r2SCAN+rVV10 predicts that CsNaAgBr3 (P21/m) has a distance between the nearest silver and bromine atoms of 2.66 Å, a distance between the nearest sodium and bromine atoms of 2.87 Å and a distance between the nearest cesium and bromine atoms of 3.50 Å.
r2SCAN+rVV10 predicts that C28H22N4O2 (P-1) has a distance between the nearest hydrogen and nitrogen atoms of 1.03 Å, a distance between the nearest carbon and hydrogen atoms of 1.08 Å, a distance between the nearest carbon and oxygen atoms of 1.23 Å, a distance between the nearest carbon and nitrogen atoms of 1.29 Å and a C–C nearest-neighbor distance of 1.38 Å.
r2SCAN+rVV10 predicts that monoclinic C10H6AgNO2 (C2/c) has a distance between the nearest carbon and hydrogen atoms of 1.08 Å, a distance between the nearest carbon and oxygen atoms of 1.26 Å, a distance between the nearest carbon and nitrogen atoms of 1.32 Å, a C–C nearest-neighbor distance of 1.37 Å and a distance between the nearest silver and oxygen atoms of 2.22 Å.
r2SCAN predicts that hexagonal Y4SnN3 (P63/mmc) has a distance between the nearest yttrium and nitrogen atoms of 2.36 Å and a distance between the nearest yttrium and tin atoms of 3.24 Å.
r2SCAN+U+rVV10 gives CrVO2Cl2 (Pmm2) a distance between the nearest chromium and oxygen atoms of 1.96 Å, a distance between the nearest vanadium and oxygen atoms of 1.98 Å, a distance between the nearest chromium and chlorine atoms of 2.33 Å and a distance between the nearest vanadium and chlorine atoms of 2.36 Å.
r2SCAN predicts that orthorhombic Ca6Rh2Sn (Immm) has a Rh–Rh nearest-neighbor distance of 2.58 Å, a distance between the nearest calcium and rhodium atoms of 2.90 Å and a distance between the nearest calcium and tin atoms of 3.23 Å.
r2SCAN predicts that monoclinic IrPd3B2 (C2/m) has a distance between the nearest iridium and boron atoms of 2.05 Å and a distance between the nearest palladium and boron atoms of 2.17 Å.
r2SCAN+rVV10 predicts that Hg3(BF4)2 (R-3m) has a distance between the nearest boron and fluorine atoms of 1.40 Å, a distance between the nearest mercury and fluorine atoms of 2.48 Å and a Hg–Hg nearest-neighbor distance of 2.93 Å.
r2SCAN+rVV10 predicts that Ba2ScAu3Sb4 (P-4m2) has a distance between the nearest gold and antimony atoms of 2.75 Å, a distance between the nearest scandium and antimony atoms of 2.89 Å and a distance between the nearest barium and antimony atoms of 3.64 Å.
r2SCAN predicts that tetragonal La2Zn7In (P-4m2) has a Zn–Zn nearest-neighbor distance of 2.46 Å, a distance between the nearest zinc and indium atoms of 2.67 Å and a distance between the nearest lanthanum and zinc atoms of 3.32 Å.
r2SCAN+rVV10 gives rhombohedral KNbI3Cl3 (R3m) a distance between the nearest niobium and chlorine atoms of 2.37 Å, a distance between the nearest niobium and iodine atoms of 2.75 Å and a distance between the nearest potassium and chlorine atoms of 3.43 Å.
r2SCAN predicts that rhombohedral CrTi3S6 (R-3) has a distance between the nearest titanium and sulfur atoms of 2.42 Å and a distance between the nearest chromium and sulfur atoms of 2.44 Å.